DFT results

compound  case  method  remark  result
a free-standing (101) film of 8 cation layers cut from polar orthorhombic (Pca21) HfO2  polar axis c, with 2 × (F⁻ added on the positive face and O replaced by F on the negative face) per 36 Å² cell  r²SCAN+rVV10  not checked against measurements; it may have no barrier to the lower form; only metastable  mean bond length in cation layer 1 (counted from the polarization's positive face) 2.068 Å; mean bond length in cation layer 2 (counted from the polarization's positive face) 2.139 Å; mean bond length in cation layer 3 (counted from the polarization's positive face) 2.136 Å; mean bond length in cation layer 4 (counted from the polarization's positive face) 2.156 Å; mean bond length in cation layer 5 (counted from the polarization's positive face) 2.126 Å; mean bond length in cation layer 6 (counted from the polarization's positive face) 2.126 Å
slab model of the antipolar orthorhombic Pbca Hf0.5Zr0.5O2 (100) surface (free-standing, 12 cation layers)  Miller indices referred to a 10.0 × 5.2 × 5.1 Å cell, alternating Hf and Zr planes, clean surface  r²SCAN+rVV10  not checked against measurements  mean bond length in cation layer 1 (counted from the surface, mean of both faces) 2.080 Å; mean bond length in cation layer 2 (counted from the surface, mean of both faces) 2.137 Å; mean bond length in cation layer 3 (counted from the surface, mean of both faces) 2.144 Å; mean bond length in cation layer 4 (counted from the surface, mean of both faces) 2.141 Å; mean bond length in cation layer 5 (counted from the surface, mean of both faces) 2.141 Å; mean bond length in cation layer 6 (counted from the surface, mean of both faces) 2.141 Å
vacuum-separated ZrO2 (101) slab containing 2 cation planes and constructed from the tetragonal structure (space group P42/nmc)  indices based on a 3.6 × 3.6 × 5.2 Å unit cell, F substituted for 4 O per 45 Å² on each face, 2 F per O removed  r²SCAN+rVV10  not checked against measurements; the film left that phase as it relaxed, and what it became depends on the search; the phase may yet survive in DFT  mean bond length in cation layer 1 (counted from the surface, mean of both faces) 2.094 Å
freestanding anatase-phase (I41/amd) TiO2 nanosheet with (100) faces and 8 cation layers  2×1 lateral supercell (A = 72 Å²), top and bottom surfaces each carrying 2 H2O  r²SCAN+rVV10  not checked against measurements  mean bond length in cation layer 1 (counted from the surface, mean of both faces) 1.913 Å; mean bond length in cation layer 2 (counted from the surface, mean of both faces) 1.948 Å; mean bond length in cation layer 3 (counted from the surface, mean of both faces) 1.942 Å; mean bond length in cation layer 4 (counted from the surface, mean of both faces) 1.946 Å